Simulation summary

Q: What does TASK on r2SCAN geometries give for SnO2 (space group P42/mnm) with 3.12% of the Sn atoms replaced by Nb (8.6×10²⁰ cm⁻³) (periodic dopants in charge state q = 0, undoped lattice parameters from r2SCAN, w/o SOC) (remark: not checked against measurements; dopant states pin the Fermi level, so the carrier count is an estimate)?
A: The share of the conduction band edge on Nb is 0.9 % and the spin splitting of the conduction band edge (minority minus majority) is 0.020 eV.

Q: What does TASK on r2SCAN geometries give for SnO2 (tetragonal, P42/mnm) with 4.17% Nb occupancy of the Sn site (1.1×10²¹ cm⁻³) (periodic dopants in charge state q = 0, undoped lattice parameters from r2SCAN, w/o SOC) (remark: not checked against measurements; dopant states pin the Fermi level, so the carrier count is an estimate)?
A: The share of the conduction band edge on Nb is 2.4 % and the spin splitting of the conduction band edge (minority minus majority) is 0.030 eV.